Computed values

| Formula | System | Functional | Remark | Result |
|---|---|---|---|---|
| I adsorbed on clean Al(110), coverage 2.2 nm⁻² | reaction I(g) → I(surface), 0.90 nm² cell | RPBE//r2SCAN+rVV10 | r2SCAN+rVV10 missed its lab check | integral reaction energy at this coverage, averaged from zero coverage -2.30 eV |
| HCl-adsorbed β-Ga2O3(010) (rearranged, initially clean, 7.3 molecules/nm²) | reaction HCl(g) → HCl(surface, split or whole), 1.37 nm² cell | HSE06//r2SCAN+rVV10 | not checked against measurements; a rebuilt layer, which a real surface needn't reach | integral reaction energy at this coverage, averaged from zero coverage -1.65 eV; mean ΔE_rxn from 5.1 nm⁻² up to this coverage -1.12 eV |
| 4H-SiC(0001), with one H on each top Si atom, after adsorbing 12.2 O per nm² | reaction 1/2 O2(g) → O(surface), 0.98 nm² cell | r2SCAN+rVV10 | this method missed its lab check on metals; a rebuilt layer, which a real surface needn't reach; on the hexagonally stacked one of this polytype's two terraces | integral reaction energy at this coverage, averaged from zero coverage -4.51 eV; mean ΔE_rxn from 6.1 nm⁻² up to this coverage -5.15 eV |
| In2O3(111) (bixbyite phase, hydroxylated, 3.4 μ-OH/nm²) + 4.5 adsorbed HCl/nm² | reaction HCl(g) → HCl(surface, split or whole), 1.78 nm² cell | r2SCAN+rVV10 | not checked against measurements; a rebuilt layer, which a real surface needn't reach | integral reaction energy at this coverage, averaged from zero coverage -1.65 eV; mean ΔE_rxn from 3.4 nm⁻² up to this coverage -1.32 eV |
| β-Si3N4(0001) with 6.0 NH2 and 6.0 NH per nm², after replacing 0.7 NH2 per nm² by Br | reaction NH2(surface) + 1/2 Br2(g) → Br(surface) + 1/2 N2(g) + H2(g), 1.50 nm² cell | rev-vdW-DF2//r2SCAN+rVV10 | not checked against measurements | integral reaction energy at this coverage, averaged from zero coverage 0.01 eV |
| amorphous HfO2, initial OH coverage 6.7 nm⁻², adsorbed HCl amount 6.7 nm⁻² | reaction HCl(g) → HCl(surface, split or whole), 1.20 nm² cell | rev-vdW-DF2//r2SCAN+rVV10 | not checked against measurements; a rebuilt layer, which a real surface needn't reach; one patch of a glass that a learned potential made | integral reaction energy at this coverage, averaged from zero coverage -0.99 eV; mean ΔE_rxn from 5.0 nm⁻² up to this coverage -0.65 eV |
| hydroxylated anatase TiO2 (001) slab, 4.7 terminal OH per nm², 4.7 OH per nm² replaced by F | reaction OH(surface) + 1/2 F2(g) → F(surface) + 1/2 O2(g) + 1/2 H2(g), 1.28 nm² cell | rev-vdW-DF2//r2SCAN+rVV10 | not checked against measurements | integral reaction energy at this coverage, averaged from zero coverage -0.61 eV |
| initially bare Ge(100), with buckled dimers (p(2×2)), after adsorbing 6.3 F per nm² | reaction HF(g) → F(surface) + 1/2 H2(g), 1.28 nm² cell | rev-vdW-DF2//r2SCAN+rVV10 | r2SCAN+rVV10 missed its lab check on metals | integral reaction energy at this coverage, averaged from zero coverage -0.73 eV |
| initially bare AlN(10-10), after adsorbing 13.0 Cl per nm² | reaction Cl(g) → Cl(surface), 0.93 nm² cell | rev-vdW-DF2//r2SCAN+rVV10 | not checked against measurements; a rebuilt layer, which a real surface needn't reach | integral reaction energy at this coverage, averaged from zero coverage -2.59 eV |
| F adsorbed on clean Cu(110), coverage 5.6 nm⁻² | reaction F(g) → F(surface), 0.72 nm² cell | RPBE//r2SCAN+rVV10 | r2SCAN+rVV10 missed its lab check | integral reaction energy at this coverage, averaged from zero coverage -3.81 eV |
| hydroxylated rutile SnO2(110), with 4.7 terminal OH and 4.7 bridging OH per nm², after replacing 0.8 OH per nm² by Cl | reaction OH(surface) + HCl(g) → Cl(surface) + H2O(g), 1.29 nm² cell | r2SCAN+rVV10 | not checked against measurements; sensitive to the slab's thickness | integral reaction energy at this coverage, averaged from zero coverage -0.38 eV |
| initially bare Ni(111), after adsorbing 14.4 S per nm² | reaction S(g) → S(surface), 0.62 nm² cell | r2SCAN+rVV10 | this method missed its lab check; a rebuilt layer, which a real surface needn't reach | integral reaction energy at this coverage, averaged from zero coverage -4.42 eV |
| initially bare W(110), after adsorbing 28.3 O per nm² | reaction O(g) → O(surface), 0.85 nm² cell | RPBE//r2SCAN+rVV10 | r2SCAN+rVV10 missed its lab check; a rebuilt layer, which a real surface needn't reach | integral reaction energy at this coverage, averaged from zero coverage -5.80 eV |
| α-quartz SiO2(0001) slab with 1.4 HF adsorbed per nm² of its initially bare, Si–O–Si-bridged face | reaction HF(g) → HF(surface, split or whole), 1.44 nm² cell | RPBE//r2SCAN+rVV10 | not checked against measurements; a rebuilt layer, which a real surface needn't reach | integral reaction energy at this coverage, averaged from zero coverage -1.17 eV; mean ΔE_rxn from 0.7 nm⁻² up to this coverage -1.15 eV |
| initially bare InP(110), after adsorbing 10.9 Cl per nm² | reaction 1/2 Cl2(g) → Cl(surface), 1.47 nm² cell | RPBE//r2SCAN+rVV10 | r2SCAN+rVV10 missed its lab check on metals; a rebuilt layer, which a real surface needn't reach | integral reaction energy at this coverage, averaged from zero coverage -1.29 eV; mean ΔE_rxn from 8.2 nm⁻² up to this coverage -1.14 eV |
| H/TiN(100) with 1.4 H atoms nm⁻² adsorbed on the originally clean surface | reaction H(g) → H(surface), 0.71 nm² cell | rev-vdW-DF2//r2SCAN+rVV10 | not checked against measurements | integral reaction energy at this coverage, averaged from zero coverage -2.17 eV |
| F adsorbed on clean Mo(110), coverage 10.7 nm⁻² | reaction 1/2 F2(g) → F(surface), 0.84 nm² cell | RPBE//r2SCAN+rVV10 | r2SCAN+rVV10 missed its lab check | integral reaction energy at this coverage, averaged from zero coverage -3.64 eV; mean ΔE_rxn from 7.2 nm⁻² up to this coverage -3.53 eV |
| hydroxylated monoclinic ZrO2(-111), with 4.5 bridging OH per nm², after replacing 1.5 OH per nm² by Br | reaction OH(surface) + HBr(g) → Br(surface) + H2O(g), 1.33 nm² cell | HSE06//r2SCAN+rVV10 | not checked against measurements | integral reaction energy at this coverage, averaged from zero coverage -0.72 eV; mean ΔE_rxn from 0.8 nm⁻² up to this coverage -0.69 eV |
| initially bare Ir(111), after adsorbing 1.3 N per nm² | reaction NH3(g) → N(surface) + 3/2 H2(g), 0.76 nm² cell | r2SCAN+rVV10 | this method missed its lab check | integral reaction energy at this coverage, averaged from zero coverage 0.61 eV |
| rearranged surface-fluorinated wz-ZnO(10-10) slab bearing F, with a further 2 F substituted for each of 2.2 O atoms per nm² | reaction O(surface) + 2 HF(g) → 2 F(surface) + H2O(g), 1.34 nm² cell | RPBE//r2SCAN+rVV10 | not checked against measurements; a rebuilt layer, which a real surface needn't reach | integral reaction energy at this coverage, averaged from zero coverage -0.83 eV; mean ΔE_rxn from 1.5 nm⁻² up to this coverage -0.51 eV |
| Si0.5Ge0.5(100), with OH on each dimer's Si and H on its Ge, on alternate sides of the row, after replacing 1.6 OH per nm² by F | reaction OH(surface) + 1/2 F2(g) → F(surface) + 1/2 O2(g) + 1/2 H2(g), 1.23 nm² cell | HSE06//r2SCAN+rVV10 | r2SCAN+rVV10 missed its lab check on metals; one random arrangement of the alloy | integral reaction energy at this coverage, averaged from zero coverage -0.71 eV |
| silicon (100) surface, initially bare with p(2×2) buckled dimers, with 6.8 × 10¹⁴ Br atoms/cm² adsorbed | reaction 1/2 Br2(g) → Br(surface), 1.18 nm² cell | r2SCAN+rVV10 | this method missed its lab check on metals | integral reaction energy at this coverage, averaged from zero coverage -2.46 eV; mean ΔE_rxn from 5.1 nm⁻² up to this coverage -2.45 eV |
| restructured amorphous Al2O3 surface bearing OH groups following uptake of 7.2 HF per nm² | reaction HF(g) → HF(surface, split or whole), 1.11 nm² cell | RPBE//r2SCAN+rVV10 | not checked against measurements; a rebuilt layer, which a real surface needn't reach; one patch of a glass that a learned potential made | integral reaction energy at this coverage, averaged from zero coverage -0.88 eV; mean ΔE_rxn from 5.4 nm⁻² up to this coverage -1.30 eV |
| cubic-phase TaN (100) surface, bare before adsorption, with 2.6 × 10¹⁴ Cl atoms/cm² adsorbed | reaction Cl(g) → Cl(surface), 0.77 nm² cell | rev-vdW-DF2//r2SCAN+rVV10 | not checked against measurements; the starting surface has a lower form | integral reaction energy at this coverage, averaged from zero coverage -4.18 eV |
| Cl adsorbed on clean Pt(111), coverage 1.2 nm⁻² | reaction 1/2 Cl2(g) → Cl(surface), 0.80 nm² cell | r2SCAN+rVV10 | this method missed its lab check; r2SCAN+rVV10's magnetism here may be an artefact | integral reaction energy at this coverage, averaged from zero coverage -1.68 eV |
| initially bare Ru(0001), after adsorbing 7.9 O per nm² | reaction O(g) → O(surface), 0.76 nm² cell | RPBE//r2SCAN+rVV10 | r2SCAN+rVV10 missed its lab check | integral reaction energy at this coverage, averaged from zero coverage -5.18 eV |
| O-covered diamond(100) at 1.0 O atoms/nm², starting from the clean (2×1) symmetric-dimer surface | reaction H2O(g) → O(surface) + H2(g), 1.01 nm² cell | RPBE//r2SCAN+rVV10 | r2SCAN+rVV10 missed its lab check on metals; r2SCAN+rVV10's magnetism here may be an artefact | integral reaction energy at this coverage, averaged from zero coverage 0.46 eV |
| S-substituted amorphous InGaZnO4 (0.9 O/nm² replaced, initially bare surface) | reaction O(surface) + H2S(g) → S(surface) + H2O(g), 1.16 nm² cell | RPBE//r2SCAN+rVV10 | not checked against measurements; one patch of a glass that a learned potential made | integral reaction energy at this coverage, averaged from zero coverage -1.37 eV |
| Br/RuAl(110) with 8.0 Br atoms nm⁻² adsorbed on the originally clean surface | reaction HBr(g) → Br(surface) + 1/2 H2(g), 1.00 nm² cell | rev-vdW-DF2//r2SCAN+rVV10 | r2SCAN+rVV10 missed its lab check; r2SCAN+rVV10's magnetism here may be an artefact | integral reaction energy at this coverage, averaged from zero coverage -1.53 eV |
| hydroxylated hexagonal La2O3(0001) (rearranged, surface OH) with 1.7 HF/nm² adsorbed | reaction HF(g) → HF(surface, split or whole), 1.20 nm² cell | r2SCAN+rVV10 | not checked against measurements; a rebuilt layer, which a real surface needn't reach | integral reaction energy at this coverage, averaged from zero coverage -1.99 eV; mean ΔE_rxn from 0.8 nm⁻² up to this coverage -1.89 eV |